Computed values

Crystal, Symmetry, System, Functional, Remark, Substitutional energy [eV]
SrZnSi (strontium zinc silicide), P63/mmc, "Ga_Si defect, 1/8 substitution", DFT-r2SCAN, -, 0.39
Mo2PtAl9, R3, "Ga substituting for Al (site 3 of 5), 1 in 36", SOGGA, -, 0.16
akimotoite (MgSiO3), R-3, "Y substituting for Mg, 1 in 8", PET-OMat-S (machine-learned potential), -, 1.16
Ge4SeTe3, Cm, "Sb substituting for Te (site 2 of 2), 1 in 9", TPSS, doubtful: it includes the strain energy of another functional's geometry, 0.66
ScPd4As2, P42/mnm, "Si substituting for As, 1 in 8", DFT-PBEsol, -, -0.69
YCuSi (yttrium copper silicide), P4/nmm, "In_Si defect, 1/8 substitution", DFT (LDA), doubtful: it includes the strain energy of another functional's geometry, 1.02
CaRuRhC2, I-4m2, "Pd substituting for Ru, 1 in 5", DFT-HSE06, -, 0.85
Mg-Hf-Pt-Bi compound MgHfPt2Bi2, Fdd2, "Zr_Hf defect, 1/4 substitution", DFT-PBEsol, -, -0.25
Ti4Cu2O, Fd-3m, "Ta substituting for Cu, 1 in 8", MACE-MPA-0 (machine-learned potential), -, 1.22
SrY2S3, P-3m1, "P substituting for S (next to 6 Y), 1 in 12", vdW-DF3-opt2, doubtful: it includes the strain energy of another functional's geometry, 0.67
A15 V3Au, -, "La_V defect, 1/24 substitution", rMS-RPBEl, doubtful: it includes the strain energy of another functional's geometry, 2.61
Ag-Cu-Al compound AgCu3Al6, P3m1, "Pd_Cu defect (site 1 of 3), 1/12 substitution", vdW-DF-C09, doubtful: it includes the strain energy of another functional's geometry, -1.70
In-Ga-Bi compound In6GaBi, P4/mmm, "Si_In defect (next to 4 Ga and 8 In), 1/24 substitution", DFT (LDA), doubtful: it includes the strain energy of another functional's geometry, 0.82
Ti2TaMn, P4/mmm, "Zr substituting for Ti, 1 in 16", PET-OMAD-S (machine-learned potential), -, 0.59
L12 MnNi3, Pm-3m, "Li substituting for Mn, 1 in 8", PET-OMat-S (machine-learned potential), -, 0.50
LiH2SeI, Pmma, "Sb_Se defect, 1/8 substitution", DFT-r2SCAN, -, 1.93
ordered In0.625Ga0.375P0.625Sb0.375, P1, "Ru_Ga defect (site 2 of 3), 1/6 substitution", DFT-PBEsol, -, 1.78
ordered Ge0.5Si0.5O2, Cmmm, "As_O defect (next to 2 Ge and 1 Si), 1/32 substitution", DFT-PBEsol, -, 9.45
TiMo3N4 (titanium molybdenum nitride), P63/mmc, "O_N defect (next to 6 Mo), 1/16 substitution", MS-PBEl, doubtful: it includes the strain energy of another functional's geometry, -1.13
ordered In0.25Al0.75P0.5As0.5, P3m1, "Te_P defect (next to 1 Al and 3 In), 1/18 substitution", r²SCAN+rVV10, -, 1.62
Rb2KAu3Bi2, R-3m, "Sn substituting for Bi, 1 in 8", DFT-HSE06, doubtful, 0.77
FeSi2 (iron silicide), Cmce, "Cr_Fe defect (site 2 of 2), 1/8 substitution", DFT-HSE06, -, 1.23
SnTiNb2S8 (tin titanium niobium sulfide), C2, "Li_Sn defect, 1/4 substitution", rVV10, -, -1.61
Ga4Al2P3Sb3, Pm, "Si_Ga defect (next to 1 P and 3 Sb), 1/8 substitution", DFT-r2SCAN, doubtful, 1.20